[HISS] Al₄Co₂Ru (space group R3m): magnetic moment = 0.70 Bohr magnetons per atom